According to r2SCAN-L, triclinic C$_{4}$N$_{5}$S$_{3}$ (P$\bar{1}$, No. 2) (under 1 GPa) has a calculated band gap E$_{g}$ of 0.00 eV. According to r2SCAN+rVV10, SnGeSe2 (Pmn21) has an average electron effective mass of 0.32 mₑ. At the MACE-MPA-0 (machine-learned potential) level, rhombohedral LaAlB$_{2}$O$_{6}$ (R$\bar{3}$, No. 148) shows a volume per atom of 10.7 Å³ per atom. According to r2SCAN+rVV10, monoclinic Sc$_{2}$CoSnGe (C2/m, No. 12) has a N(E) within ~0.2 eV of E$_{F}$ of 0.530 states/eV per atom. According to hybrid DFT (HSE06), IrCo6Ni5 (Cmmm) (+4.5% uniaxial strain along [001], other dimensions held) has a N(E) within ~0.4 eV of E$_{F}$ of 0.420 states/eV per atom, a spin polarization around the Fermi energy of -44.62 % and a largest local magnetic moment (spin contribution) of 2.172 μ_B. According to HSE06+D3, rhombohedral CaAgTeI (R$\bar{3}$m, No. 166) has a volume per atom of 32.9 Å³ per atom. At the DFT (r2SCAN) level, hexagonal MgInB$_{4}$ (P6/mmm, No. 191) shows a volume per atom of 10.3 Å³ per atom. At the DFT (r2SCAN) level, triclinic Ti$_{2}$TaMoC$_{3}$ (P$\bar{1}$, No. 2) ((010) in-plane biaxial strain of +0.5%) shows a maximum first-shell C–neighbour separation r$_{max}$ of 2.240 Å and an out-of-plane strain normal to (010) of -0.336 %. At the DFT (r2SCAN) level, rhombohedral ScCoF$_{6}$ (R$\bar{3}$, No. 148) shows a formation enthalpy of -3.16 eV atom⁻¹. According to DFT (LDA), monoclinic TiSn$_{2}$S$_{4}$Se$_{2}$ (Cm, No. 8) (remark: doubtful: it includes the strain energy of another functional's geometry) has a formation enthalpy of -0.78 eV atom⁻¹. According to DFT (r2SCAN), SrNiCuAu (Pm) has a N(E) within ~0.2 eV of E$_{F}$ of 0.460 states/eV per atom. At the DFT (PBEsol) level, tetragonal Ta$_{7}$Mo (I4/mmm, No. 139) ((001) in-plane biaxial strain of +0.5%) shows a calculated band gap E$_{g}$ of 0.00 eV. According to DFT (PBEsol), monoclinic Hf$_{4}$VMoN$_{4}$ (Cm, No. 8) has a volume per atom of 12.5 Å³ per atom. According to TPSS, Ba2PtCuSb2 (P-6m2) has a calculated band gap E$_{g}$ of 0.00 eV. According to SevenNet-l3i5+D3(BJ) (machine-learned potential), triclinic C$_{7}$H$_{9}$NO$_{6}$S (P$\bar{1}$, No. 2) (under 1.5 GPa) (remark: without LO-TO splitting) has a highest optical phonon frequency at Γ of 3211 cm⁻¹. According to DFT (PBEsol), InAlP2 (P3m1) has a volume per atom of 22.8 Å³ per atom.